amorphous Ge32Ga5Te63 / a learned potential / mass density ρm 5.314 g/cc / number density of atoms 29.88 atoms/nm³ / mean coordination number ⟨r⟩ 2.888
amorphous Fe–Co–Hf (55 at.% Fe, 25 at.% Co and 20 at.% Hf) / r2SCAN (remark: a learned potential made the glass) / material density 9.997 g/cc / mean coordination 12.5 / average distance between bonded atoms 2.681 Å / energy of formation ΔEf -0.0136 eV atom⁻¹
amorphous Al-La-Hf-Si-O-N (cation ratio Al:La:Hf:Si = 39:33:21:7, N/(N+O) = 0.28) / r2SCAN+rVV10 (remark: a learned potential made the glass) / material density 5.799 g/cc / E 113 GPa / mean cationic coordination number ⟨CN⟩ 5.35 / average distance between bonded atoms 2.178 Å / energy of formation ΔEf -2.91 eV atom⁻¹
amorphous Ge–Si–As–Te–Se (18 at.% Ge, 15 at.% Si, 16 at.% As, 41.8 at.% Te and 9.2 at.% Se) / a learned potential / mass density ρm 4.635 g/cc / number density of atoms 31.05 atoms/nm³ / mean coordination number ⟨r⟩ 2.845
amorphous Fe–Co–P (69 at.% Fe, 7 at.% Co and 24 at.% P) / r2SCAN (remark: a learned potential made the glass) / material density 7.102 g/cc / mean coordination 12.1 / average distance between bonded atoms 2.551 Å / energy of formation ΔEf -0.142 eV atom⁻¹
amorphous SiBZnOx (Si:B:Zn = 76:12:12) / r2SCAN+rVV10 (remark: a learned potential made the glass) / material density 2.385 g/cc / E 53.1 GPa / mean cationic coordination number ⟨CN⟩ 3.85 / average distance between bonded atoms 1.632 Å / energy of formation ΔEf -2.79 eV atom⁻¹
amorphous W62N23Ni15 / r2SCAN (remark: a learned potential made the glass) / material density 15.76 g/cc / mean coordination 10.4 / average distance between bonded atoms 2.660 Å / energy of formation ΔEf 0.116 eV atom⁻¹
amorphous HfLaZrOx (Hf:La:Zr = 53:38:9) / r2SCAN+rVV10 (remark: a learned potential made the glass) / material density 7.843 g/cc / E 116 GPa / mean cationic coordination number ⟨CN⟩ 6.65 / average distance between bonded atoms 2.271 Å / energy of formation ΔEf -3.77 eV atom⁻¹
amorphous SnZnHfInOx (Sn:Zn:Hf:In = 38:25:19:18) / r2SCAN+rVV10 (remark: a learned potential made the glass) / material density 7.096 g/cc / E 122 GPa / mean cationic coordination number ⟨CN⟩ 5.61 / average distance between bonded atoms 2.084 Å / energy of formation ΔEf -2.14 eV atom⁻¹
amorphous SiBaOx (Si:Ba = 88:12) / r2SCAN+rVV10 (remark: a learned potential made the glass) / material density 2.678 g/cc / E 55.8 GPa / mean cationic coordination number ⟨CN⟩ 4.35 / average distance between bonded atoms 1.858 Å / energy of formation ΔEf -3.01 eV atom⁻¹
amorphous SnAlInOx (Sn:Al:In = 44:35:21) / r2SCAN+rVV10 (remark: a learned potential made the glass) / material density 5.606 g/cc / E 130 GPa / mean cationic coordination number ⟨CN⟩ 5.39 / average distance between bonded atoms 2.013 Å / energy of formation ΔEf -2.22 eV atom⁻¹
amorphous Zn76In24 oxide / r2SCAN+rVV10 (remark: a learned potential made the glass) / material density 6.048 g/cc / E 99.5 GPa / mean cationic coordination number ⟨CN⟩ 4.43 / average distance between bonded atoms 2.032 Å / energy of formation ΔEf -1.60 eV atom⁻¹
amorphous zirconium titanium oxide (Zr₀.₈₂Ti₀.₁₈O₂) / r2SCAN+rVV10 (remark: a learned potential made the glass) / material density 5.216 g/cc / E 128 GPa / mean cationic coordination number ⟨CN⟩ 6.43 / average distance between bonded atoms 2.102 Å / energy of formation ΔEf -3.60 eV atom⁻¹
amorphous Si–As–Se (40 at.% Si, 29 at.% As and 31 at.% Se) / r2SCAN+rVV10 (remark: a learned potential made the glass) / material density 3.647 g/cc / E 36.6 GPa / mean coordination 3.10 / average distance between bonded atoms 2.365 Å / energy of formation ΔEf -0.119 eV atom⁻¹
amorphous ZrHfAlOx (Zr:Hf:Al = 58:33:9) / r2SCAN+rVV10 (remark: a learned potential made the glass) / material density 6.652 g/cc / E 138 GPa / mean cationic coordination number ⟨CN⟩ 6.31 / average distance between bonded atoms 2.099 Å / energy of formation ΔEf -3.65 eV atom⁻¹
amorphous Si-Ca-O-N (cation ratio Si:Ca = 75:25, N/(N+O) = 0.18) / r2SCAN+rVV10 (remark: a learned potential made the glass) / material density 2.694 g/cc / E 82.6 GPa / mean cationic coordination number ⟨CN⟩ 4.50 / average distance between bonded atoms 1.914 Å / energy of formation ΔEf -2.70 eV atom⁻¹